crystal  symmetry  case  theory  remark  theoretical band gap [eV]
CsMnSb  P4/nmm  with the lattice vectors of RbMnSb  evGW@r2SCAN  -  0.87
Y3FeIn5  P-62m  -  HISS  not the ground state  0.00
C28H16N2  C2/c  at a pressure of 6 GPa  vdW-DF2  doubtful: the cell isn't fully relaxed  1.30
Zr3SSe5  Cm  -  r2SCANh  -  1.18